## gaseous Pd(OH)(Me-amd)⁻, doublet, anion of: (N,N'-dimethylacetamidinato)(hydroxo)palladium
ωB97X-D3(BJ) results
zero-point energy: 3.856 eV

## gaseous TiH(vinyl)3⁻, doublet, rearranged, anion of: hydridotrivinyltitanium
ωB97X-D3(BJ) results
zero-point energy: 3.432 eV

## gaseous GeCl3(hfac), name: trichloro(hexafluoroacetylacetonato)germane
ωB97X-D3(BJ) results
zero-point energy: 1.976 eV

## gaseous MoCl5(OSiMe3)⁻, doublet, anion of: pentachloro(trimethylsiloxo)molybdenum
ωB97X-D3(BJ) results
zero-point energy: 3.334 eV

## gaseous Se(NHMe)(NEtMe)⁻, doublet, in loosely held pieces, anion of: (ethylmethylamido)(methylamido)selenium
ωB97X-D3(BJ) results
remark: the ion is at best metastable
zero-point energy: 4.367 eV

## gaseous Co(acac)(C2H4), name: (acetylacetonato)(ethylene)cobalt
ωB97X-D3(BJ) results
zero-point energy: 4.541 eV

## gaseous Hf(CF3)(NMe2)3⁺, doublet, rearranged, cation of: tris(dimethylamido)(trifluoromethyl)hafnium
ωB97X-D3(BJ) results
zero-point energy: 7.088 eV

## gaseous NiMe2(tmeda)⁻, doublet, in loosely held pieces, anion of: dimethyl(tetramethylethylenediamine)nickel
ωB97X-D3(BJ) results
zero-point energy: 7.955 eV

## gaseous SbMe2(NEtMe)⁺, doublet, cation of: (ethylmethylamido)dimethylantimony
ωB97X-D3(BJ) results
zero-point energy: 5.002 eV

## gaseous ScCl2(OtBu)⁺, doublet, cation of: (tert-butoxo)dichloroscandium
ωB97X-D3(BJ) results
zero-point energy: 3.440 eV

## gaseous Cr(CO)4(PH3)⁺, quartet, cation of: tetracarbonyl(phosphine)chromium
ωB97X-D3(BJ) results
remark: a ground state's spin is unsure
zero-point energy: 1.604 eV

## gaseous Ga(NH2)(NHtBu)2⁻, doublet, anion of: amidobis(tert-butylamido)gallium
ωB97X-D3(BJ) results
remark: the ion is at best metastable
zero-point energy: 8.179 eV

## gaseous CoCl2(AsH3)⁻, triplet, in loosely held pieces, anion of: (arsine)dichlorocobalt
ωB97X-D3(BJ) results
zero-point energy: 0.690 eV
lowest harmonic wavenumber: 18 cm-1
highest harmonic wavenumber: 2292 cm-1

## gaseous AsCl2(NiPr2)⁻, doublet, anion of: dichloro(diisopropylamino)arsine
ωB97X-D3(BJ) results
zero-point energy: 5.365 eV